Crystal & Theory & Remark & Dissociation energy at 0 K [eV] \\
\hline
gas-phase dissociation SeMe(NiPr2)⁻ (in loosely held pieces) → Se(NiPr2) + CH3⁻ & ωB97M-V//ωB97X-D3(BJ) & not checked against measurements & 2.27 \\